Computed values

compound & case & method & remark & result \\
\hline
Al on Hf's site in a stack of amorphous HfO$_2$ between TaN(001) electrodes & 8.9 Å from the electrode's outer plane at interface 2, in the amorphous HfO2, at a site bonded to 6 O, 8.0×10¹³ per cm² & LAK & one site in one model; the defect moves or rebonds away from this site & ΔN$_{Bader}$ of the electrode due to the defect (positive for electrons gained) -0.04; aluminum Bader charge 2.59 e \\
dipolar dissociation (DD) channel e⁻ + TeO$_2$(OH) → O⁻ + [TeO(OH)]⁺ + e⁻ (gas phase) & - & r2SCAN-D4//ωB97X-D3(BJ) & not checked against measurements & 0 K thermochemical threshold energy 9.96 eV \\
InGaZnO$_4$ in the amorphous phase & In atom (with a share of the trapped electrons; neighbours O at 2.11, 2.15 and 2.18 Å; nearest metal In at 2.84 Å; 1.31 Å from the defect) at an O vacancy (charge 0; the missing O was bonded to 3 In and 1 Zn; nearest metals In at 1.3 Å, In at 2.1 Å, Zn at 2.2 Å, In at 2.9 Å and Ga at 3.0 Å) & r2SCAN meta-GGA & a learned potential made the glass & sphere-projected s population difference for the same atom (defective minus defect-free) 0.17 \\
gaseous Hf(N(CH3)2)Cl3 & - & ωB97X-D3(BJ) & - & magnitude of the dipole moment 3.46 D \\